RPBE gives interstitial N solute at the θ-CuAl₂ symmetric tilt grain boundary with boundary plane (101) and tilt axis [010] (1.08 solutes per nm² of boundary) (remark: not checked against measurements; a lower structure of the clean boundary exists) an E_seg at the most stable site vs. the same site type in bulk CuAl₂ (negative if bound) of -0.47 eV.